First-principles data

1. NbV3Ir4 (I4/mmm): DFT-r2SCAN ΔEf -0.55 eV/atom
2. K4AuCuP2 (C2/m): MACE-MPA-0 (machine-learned potential) ΔEf -0.43 eV/atom
3. Zr2MoO6 (C2/m): DFT (LDA) (remark: doubtful: it includes the strain energy of another functional's geometry) ΔEf -3.18 eV/atom
4. Hf3SnS4Se2Te2 (Cm): rev-vdW-DF2 ΔEf -1.10 eV/atom
5. SnSi3Se8 (C2): DFT-PBEsol ΔEf -0.38 eV/atom
6. Zr2TaGe2 (P4/mbm): PET-OMAD-S (machine-learned potential) ΔEf -0.79 eV/atom
7. Cu4Zr2TeS5 (Cm): PET-OMAD-S (machine-learned potential) ΔEf -0.85 eV/atom
8. TiWO4 (Pnc2): DFT-r2SCAN ΔEf -2.60 eV/atom
9. TaV3B4 (Cm): DFT-r2SCAN ΔEf -0.86 eV/atom
10. Sn5CdTe3Se3 (P1): optB88-vdW (remark: doubtful: it includes the strain energy of another functional's geometry) ΔEf -0.38 eV/atom
11. ScNi2Ge2 (I4/mmm): DFT-HSE06 (remark: doubtful: it includes the strain energy of another functional's geometry) ΔEf -0.63 eV/atom
12. BaSr3Cu2Si4O14 (Cm): DFT-r2SCAN ΔEf -2.82 eV/atom
13. Zr4TeSSe6 (Pm): r2SCAN+D3(BJ) ΔEf -1.54 eV/atom
14. SrPbSn2O6 (I-42m): DFT-r2SCAN ΔEf -2.06 eV/atom
15. nickel selenide (R-3m): DFT (LDA) ΔEf -0.24 eV/atom; vs measured: NiSe (phase not stated): formation enthalpy -14.7 kcal/mol (precipitated)
16. La2Ir2Al2Ga (C2/m): PET-OMAD-S (machine-learned potential) ΔEf -0.78 eV/atom
17. Ca2Pd3Bi (R-3m): rev-vdW-DF2 ΔEf -0.57 eV/atom
18. InGaAl4P2Sb4 (Cm): vdW-DF-cx (remark: doubtful: it includes the strain energy of another functional's geometry) ΔEf -0.21 eV/atom
19. Li3MnPt4Sn4 (P-43m): DFT (LDA) (remark: not the ground state; doubtful: it includes the strain energy of another functional's geometry) ΔEf -0.45 eV/atom
20. Fe4Pd4Ni (I4/mmm): DFT-HSE06 (remark: doubtful: it includes the strain energy of another functional's geometry) ΔEf -0.22 eV/atom
21. Hf6GaBi2 (P-62m): DFT-r2SCAN ΔEf -0.33 eV/atom
22. SrIrZn2 (R-3m): DFT-HSE06 (remark: doubtful: it includes the strain energy of another functional's geometry) ΔEf -0.30 eV/atom
23. RuCuZn2 (Fm-3m): DFT-HSE06 (remark: doubtful: it includes the strain energy of another functional's geometry) ΔEf -0.06 eV/atom
24. Mo4W5Ir3Pt3Al9 (P1): r2SCAN+SOC (remark: doubtful: it includes the strain energy of another functional's geometry) ΔEf -0.20 eV/atom
25. Pd3Bi (Pmma): MACE-MPA-0 (machine-learned potential) ΔEf -0.27 eV/atom
26. CaAu2In2 (I4/mmm): DFT-r2SCAN ΔEf -0.56 eV/atom
27. Sc3MnN (R-3c): DFT-PBEsol ΔEf -0.71 eV/atom
28. Mg3Au2In (Pmc21): DFT-PBEsol ΔEf -0.44 eV/atom
29. Li5CuO4 (C2/m): DFT-r2SCAN ΔEf -1.72 eV/atom
30. Pd8TeS (P-4): SevenNet-l3i5 (machine-learned potential) ΔEf -0.17 eV/atom
31. MgYNi2Si2 (P-3m1): DFT-r2SCAN ΔEf -0.66 eV/atom
32. CeCuOTe (P4/nmm): DFT-r2SCAN (remark: doubtful: it includes the strain energy of another functional's geometry) ΔEf -2.01 eV/atom